First-principles data

When β-Tl (after r2SCAN structural relaxation) is calculated with r²SCAN + Boltzmann transport with a constant mean free path (remark: this method missed its lab check; the lattice has imaginary phonons at 295 K in one or more functionals; the bands' parts of the mean Hall coefficient nearly cancel, so unequal scattering could change even its sign), the single-band carrier concentration at 295 K from the absolute value of the mean R_H is 16.9 ×10²² cm⁻³ and the μ_H/λ at 295 K (mean free path λ in nm) is 0.383 cm² V⁻¹ s⁻¹.

We ran PBEsol + Boltzmann transport with a constant mean free path on hexagonal C1 Ge3 Lu5 [P6_3/mcm] (after r2SCAN structural relaxation) (remark: the same calculation in r2SCAN missed its lab check; so anisotropic that a polycrystal's value can lie far from the mean) and found that its single-band carrier concentration at 295 K from the absolute value of the mean R_H is 1.38 ×10²² cm⁻³ and its μ_H/λ at 295 K (mean free path λ in nm) is 1.80 cm² V⁻¹ s⁻¹.